Calculated properties

With r2SCAN, we obtain for the Al2O3–crystalline Cr3W interface, interfacial oxygen 7 nm⁻² (remark: a learned potential made the glass) a vacuum work function of the separated metal slab of 5.263 eV and an unrelaxed W_ad of 1.518 J/m².
With r2SCAN, we obtain for the ZrO2–Cd3Tl interface (remark: a learned potential made the glass) a vacuum work function of the separated metal slab of 3.750 eV and an unrelaxed W_ad of 0.426 J/m².
Calculations on Mn3Ni on amorphous ZrO2 with r2SCAN (remark: a learned potential made the glass) yield a vacuum work function of the separated metal slab of 4.376 eV and an unrelaxed W_ad of 2.586 J/m².
With r2SCAN, we obtain for the ZrO2–TaY interface (remark: a learned potential made the glass) a vacuum work function of the separated metal slab of 3.065 eV and an unrelaxed W_ad of 4.172 J/m².
Calculations on crystalline IrV on amorphous Al2O3 with 7 O/nm² between them with r2SCAN (remark: a learned potential made the glass) yield a vacuum work function of the separated metal slab of 5.519 eV and an unrelaxed W_ad of 2.372 J/m².
Calculations on the ZrO2–largely disordered Y3Mg interface with r2SCAN (remark: a learned potential made the glass) yield a vacuum work function of the separated metal slab of 3.006 eV and an unrelaxed W_ad of 4.674 J/m².
Calculations on the HfO2–largely disordered BaRe interface with r2SCAN (remark: a learned potential made the glass) yield a vacuum work function of the separated metal slab of 2.451 eV and an unrelaxed W_ad of 2.651 J/m².
With r2SCAN, we obtain for largely disordered Ba3Al on amorphous HfSiO4 with 4.5 O/nm² between them (remark: a learned potential made the glass) a vacuum work function of the separated metal slab of 2.362 eV.